Computed values

A hydrogen interstitial defect in cubic SrTiO3 (dopant-favourable growth limit, μ_H − μ_H(elemental) = -0.71 eV) was studied in r²SCAN with HSE06 band edges + a hydrogenic model with r²SCAN's band mass (remark: a lower state may be missing; not checked against measurements), where its formation energy E_f of the defect with charge 0 for a Fermi level at the top of the valence band equals 1.99 eV.
A surface Rh atom (bonded to 9 Rh, and to Cl of the adsorbate; level with the adsorbate-free surface's top heavy atom; one of 5 alike) beside reacted SiMeCl3 (split into CH3Cl2Si (on Rh) and Cl (on Rh)) on bare Rh(111) (coverage 1.01 per nm²) was studied in r²SCAN+rVV10 (remark: other products may be lower), where its shortest Rh-Rh bond distance equals 2.62 angstrom, its length of the longest rhodium–rhodium bond equals 2.77 angstrom and its substrate–adsorbate bond distance d(Rh–Cl) equals 2.45 angstrom.
Interstitial Cu in diamond cubic Si (Fd-3m) (charge +1, no free-carrier scattering, 1e20 defects/cm³) was studied in HSE06 (partly with r²SCAN force constants) + T-matrix and Boltzmann transport (remark: the same calculation in r2SCAN missed its lab check on dopants that give free carriers), where its mean phonon-defect scattering rate at 1 THz (force-constant perturbation only) equals 0.011 ns⁻¹, its mean phonon-defect scattering rate at 1.5 THz (force-constant perturbation only) equals 0.065 ns⁻¹, its mean phonon-defect scattering rate at 2 THz (force-constant perturbation only) equals 0.26 ns⁻¹, its mean phonon-defect scattering rate at 3 THz (force-constant perturbation only) equals 7.2 ns⁻¹, its mean phonon-defect scattering rate at 4 THz (force-constant perturbation only) equals 50 ns⁻¹ and its mean phonon-defect scattering rate at 6 THz (force-constant perturbation only) equals 22 ns⁻¹.
Within r2SCAN, an O atom (bonded to 1 In, 1 Ga and 1 Zn at 1.82 to 2.04 Å) in a-InGaZnO4 (cooling rate 270 K/ps) (quenched, defect-free, sample ID 6) (remark: such values missed their lab check; a learned potential made the glass) is found to have a ¹⁷O quadrupole coupling C_Q (eQV_zz/h) of 5.24 MHz and an asymmetry ηQ of the quadrupole coupling tensor of 0.27.
gaseous PtS (name: platinum monosulfide) was studied in binary-encounter-Bethe (BEB) theory on Hartree-Fock orbitals with an ωB97M-V threshold (remark: not checked against measurements; Hartree-Fock's electronic state may differ from DFT's), where its kiz (Maxwellian, Te = 2 eV) equals 4.4e-16 m³/s, its kiz (Maxwellian, Te = 3 eV) equals 3.2e-15 m³/s, its kiz (Maxwellian, Te = 5 eV) equals 1.8e-14 m³/s and its kiz (Maxwellian, Te = 10 eV) equals 8.1e-14 m³/s.
Within r2SCAN, Mg on Ge's site in GeSi3 (P-4m2) (an ordered alloy) (remark: this charge state isn't settled; may be far off, from a poor partition) is found to have a magnesium Bader net charge at a total defect charge of 0 of 1.49 e.
Within PBE0-D3(BJ)/SMD//B3LYP-D4, the aqueous reaction Si(NH2)3(NHSi(NH2)3) + H3PO4 → Si(NH2)4 + Si(NH2)3(OP(O)(OH)2) (undissociated molecules at 1 mol/L in pure water, no explicit solvent) (remark: checked against only a few measurements) is found to have a Gibbs free energy of reaction at 25 °C of -80.1 kJ/mol.
Within ωB97M-V//r²SCAN+rVV10, acetylacetone (enol) adsorbed on bare rutile SnO2(110) (coverage 0.78 per nm², reacted: split into C5H7O2 (on Sn) and H (on O), 1 O-H bond opened) (remark: depends on the slab's thickness; other products may be lower) is found to have a reactive adsorption energy relative to the gas-phase molecule (negative = exothermic) of -3.47 eV.